Computed values

formula, space group, case, method, remark, result
MgGa3, I4/mmm, "Li substituting for Ga (site 1 of 2), 6.67% Li", r²SCAN, -, DOS within ~0.4 eV of E_F 0.336 states/eV per atom
YMn3Al3GaO12, No. 148, -, r2SCAN+rVV10, not the ground state, net magnetic moment μ 0.60 μB per atom